Simulation summary

Q: What does DFT-r2SCAN give for Pt5FeP (space group P4/mmm, No. 123)?
A: The elastic constant (C11) is 325 GPa, the elastic constant (C12) is 219 GPa, the elastic constant (C13) is 181 GPa, the elastic constant (C33) is 354 GPa, the elastic constant (C44) is 71.5 GPa and the elastic constant (C66) is 139 GPa.

Task: estimate the DFT-r2SCAN result for CuRhLa2 (space group Amm2, No. 38).
Answer: elastic constant (C44) 16.1 GPa, elastic constant (C55) 30.3 GPa and elastic constant (C66) 15.1 GPa

Task: estimate the DFT-r2SCAN result for YMnAl3 (space group Pnma).
Answer: elastic constant (C11) 154 GPa, elastic constant (C12) 27.8 GPa, elastic constant (C13) 48.6 GPa, elastic constant (C22) 148 GPa, elastic constant (C23) 48.4 GPa and elastic constant (C33) 150 GPa

Task: estimate the r²SCAN+rVV10 result for Ca(ClO2)2 (calcium chlorite) (space group Ccce, No. 68).
Answer: elastic constant (C11) 103 GPa, elastic constant (C12) 16.7 GPa, elastic constant (C13) 42.6 GPa, elastic constant (C22) 38.8 GPa, elastic constant (C23) 18.5 GPa and elastic constant (C33) 95.5 GPa

Q: What does DFT-r2SCAN give for LaPaN2Te (space group I4mm)?
A: The elastic constant (C11) is 208 GPa, the elastic constant (C12) is 47.6 GPa, the elastic constant (C13) is 44.8 GPa, the elastic constant (C33) is 115 GPa, the elastic constant (C44) is 16.7 GPa and the elastic constant (C66) is 81.4 GPa.

Task: estimate the DFT-r2SCAN result for AgY6S4 (space group Cmcm, No. 63).
Answer: elastic constant (C11) 134 GPa, elastic constant (C12) 70.7 GPa, elastic constant (C13) 45.5 GPa, elastic constant (C22) 129 GPa, elastic constant (C23) 52.9 GPa and elastic constant (C33) 151 GPa

Q: What does DFT-r2SCAN give for suolunite (Ca2Si2O5(OH)2·H2O) (space group Fdd2)?
A: The elastic constant (C44) is 46.0 GPa, the elastic constant (C55) is 47.8 GPa and the elastic constant (C66) is 47.4 GPa.

Task: estimate the DFT-r2SCAN result for ScPtIn2 (space group Cmcm).
Answer: elastic constant (C11) 139 GPa, elastic constant (C12) 82.8 GPa, elastic constant (C13) 109 GPa, elastic constant (C22) 167 GPa, elastic constant (C23) 85.5 GPa and elastic constant (C33) 121 GPa